DFT results

reaction SiH₃Cl* → SiH₂Cl* + H* on Ru/Si-terminated CsCl-type RuSi(110) with 6.2 CO per nm² preadsorbed, 0.97 nm² surface supercell by RPBE//rev-vdW-DF2 => reverse activation barrier from the separately adsorbed products 0.93 eV, transition-state level on the energy profile, with the gas-phase reactant as zero 0.79 eV, difference in gas-referenced transition-state energy between the covered and clean surfaces (covered − clean) 1.33 eV
Mo(PF₃)₆* dissociation into Mo(PF₃)₅* and PF₃* on N-precovered Mo(110) (4.6 N/nm²), 1.75 nm² surface supercell by RPBE//rev-vdW-DF2 (remark: the layer rearranges into a higher form than its reference, and a lower one may exist; an adsorbed state may be short-lived; the search may have missed a lower arrangement of the layer; only an estimate, as no saddle converged) => reverse activation barrier from the separately adsorbed products 2.55 eV
C54-TiSi₂(111) surface step SiH₃CH₃(a) → SiH₂CH₃(a) + H(a) (Si-terminated, 3.7 N(CH₃)₂/nm² preadsorbed), 1.36 nm² surface supercell by RPBE//rev-vdW-DF2 (remark: the barrier may be too high, as the path starts above the reactants' lowest state; the layer rearranges into a higher form than its reference, and a lower one may exist) => reverse activation barrier from the separately adsorbed products 0.66 eV, transition-state level on the energy profile, with the gas-phase reactant as zero 1.37 eV
reaction Si2H6* → 2 SiH3* on Co/Si-terminated CoSi(100) precovered with 1.3 iPr-amd per nm², 1.56 nm² cell, iPr-amd: N,N'-diisopropylacetamidinate by rev-vdW-DF2 (remark: this method missed its lab check on clean surfaces' barriers; the barrier may be too high, as the path starts above the reactants' lowest state) => reverse activation barrier from the separately adsorbed products 1.77 eV, transition-state level on the energy profile, with the gas-phase reactant as zero -1.06 eV
dissociation of adsorbed CH₃OH into adsorbed CH₃O and H on C₂H₅-precovered Ru(101̄5) (5.9 C₂H₅ per nm²), 1.35 nm² surface supercell by RPBE//rev-vdW-DF2 (remark: the layer rearranges into a higher form than its reference, and a lower one may exist; the layer rearranges into a lower form than its reference; the layer has a lower arrangement that the search missed; the search may have missed a lower arrangement of the layer) => reverse activation barrier from the separately adsorbed products 0.95 eV
reaction NiCl2* → NiCl* + Cl* on Ni-terminated δ-Ni2Si(100) (axes b < a < c) precovered with 5.7 Cl per nm², 1.05 nm² surface supercell by r2SCAN+rVV10//rev-vdW-DF2 (remark: the same calculation in rev-vdW-DF2 missed its lab check on clean surfaces' barriers; an adsorbed state may be short-lived; the saddle has no imaginary mode on a rigid slab) => reverse activation barrier from the separately adsorbed products 0.87 eV
the reaction O2* → 2 O* on Rh(211) precovered with 1.7 (MeCp) per nm², 1.78 nm² cell by RPBE//rev-vdW-DF2 (remark: the layer has a lower arrangement that the search missed; counts from the reactant's rearranged layer; the top may be too high, as its layer is in a higher form than the reactant's) => reverse activation barrier from the separately adsorbed products 2.40 eV
SiH₃CH₃* splitting into CH₃* and SiH₃* on the (112) facet of tetragonal WSi₂, Si-terminated, with 18.5 W per nm² preadsorbed, 1.24 nm² surface supercell by r2SCAN+rVV10//rev-vdW-DF2 (remark: the same calculation in rev-vdW-DF2 missed its lab check on clean surfaces' barriers; an adsorbed state may be short-lived; the layer is metastable; only an estimate, as no saddle converged; further bonds break past the saddle; the top lies below the separated reactants or products) => reverse activation barrier from the separately adsorbed products 1.10 eV
reaction Al(N(CH3)2)* → Al* + N(CH3)2* on Al/Rh-terminated RhAl(110) precovered with 4.0 Cl per nm², 1.01 nm² surface supercell by RPBE//rev-vdW-DF2 (remark: the layer rearranges into a higher form than its reference, and a lower one may exist; an adsorbed state may be short-lived; the barrier may be too high, as the path starts above the reactants' lowest state) => reverse activation barrier from the separately adsorbed products 0.40 eV
N₂H₄(ad) → 2 NH₂(ad) on Ir(211) (NH precoverage: 9.1 nm⁻²), 1.09 nm² surface supercell by RPBE//rev-vdW-DF2 (remark: the layer rearranges into a higher form than its reference, and a lower one may exist; the barrier may be too high, as the path starts above the reactants' lowest state; the saddle has no imaginary mode on a rigid slab; the barrier may be too low, as DFT didn't follow the whole path) => reverse activation barrier from the separately adsorbed products 1.96 eV
surface reaction MoOBr* → MoBr* + O* over Si-terminated Mo₃Si(110) with a preadsorbed O density of 8.9 per nm², 1.35 nm² surface supercell by rev-vdW-DF2 (remark: this method missed its lab check on clean surfaces' barriers; the surface itself rearranges; the layer rearranges into a lower form than its reference; the layer has a lower arrangement that the search missed; the layer rearranges into a higher form than its reference, and a lower one may exist) => reverse activation barrier from the separately adsorbed products 0.83 eV
reaction SiH3CH3* → CH3* + SiH3* on Si-terminated PtSi(011) (axes b < a < c) precovered with 17.7 Pt per nm², 1.58 nm² surface supercell by rev-vdW-DF2 (remark: this method missed its lab check on clean surfaces' barriers; a bond is so stretched that an adsorbate may be little more than its pieces; only an estimate, as no saddle converged) => reverse activation barrier from the separately adsorbed products 1.88 eV